## fourfold-coordinated vacancy adjacent to two Al dopants in HfO₂ at Δμ(O) = −4 eV
HSE06 results
depth of the first electron: 0.801 eV